Computed values

monoclinic Cu2HgTiSe2Te2 in C2, #5 by r2SCAN (remark: doubtful: the gap is so narrow that the bands may be inverted) → hole conductivity effective mass (directional harmonic mean) 0.508 mₑ
monoclinic Hf2Pt3SSe9 in Cm, #8 by rMS-RPBEl → hole conductivity effective mass (directional harmonic mean) 0.671 mₑ
Tl3SeO4F in I4/mcm by LAK → hole conductivity effective mass (directional harmonic mean) 0.880 mₑ
tetragonal BiNbO4 in I4_1/a, #88 by PBEsol → hole conductivity effective mass (directional harmonic mean) 1.258 mₑ
tetragonal SrO2 in I4/mmm, #139, P = 3 GPa by LDA (remark: doubtful) → hole conductivity effective mass (directional harmonic mean) 2.206 mₑ
monoclinic BaNa2GeSSe3 in Cm, #8 by GLLB-SC → hole conductivity effective mass (directional harmonic mean) 1.155 mₑ
CsPo in Pbam by TASK → hole conductivity effective mass (directional harmonic mean) 0.752 mₑ
chalcopyrite AgAlTe2, (100) in-plane biaxial strain of +1.5% by mBJ → hole conductivity effective mass (directional harmonic mean) 0.490 mₑ
monoclinic PbZrSi2O7 in C2, #5 by PBEsol (remark: doubtful) → hole conductivity effective mass (directional harmonic mean) 1.888 mₑ
orthorhombic CdZnTe2 in Pna2_1, #33, uniaxially strained by -3.6% along [001] by r2SCAN → hole conductivity effective mass (directional harmonic mean) 0.235 mₑ, elastic strain energy 9.566 meV atom⁻¹, uniaxial stress (tension positive) -2.552 GPa
rhombohedral Mg4ZnTe5 in R3m, #160 by vdW-DF2 → hole conductivity effective mass (directional harmonic mean) 0.337 mₑ
tetragonal SiH8 in I-4m2, #119, P = 1 GPa by vdW-DF-C09 → hole conductivity effective mass (directional harmonic mean) 2.041 mₑ
monoclinic C2H2N6O4 in P2_1/c, #14 by rVV10 (remark: doubtful) → hole conductivity effective mass (directional harmonic mean) 6.287 mₑ
tetragonal Hf3ZrO8 in I-42m, #121, (001) in-plane biaxial strain of +1% by PBEsol (remark: doubtful) → hole conductivity effective mass (directional harmonic mean) 1.531 mₑ
monoclinic MgSnAs2O8 in C2/m, #12 by PBEsol (remark: doubtful) → hole conductivity effective mass (directional harmonic mean) 1.928 mₑ
monoclinic H8Ni3P2O12 in P2_1/c, #14 by r2SCAN (remark: doubtful) → hole conductivity effective mass (directional harmonic mean) 5.167 mₑ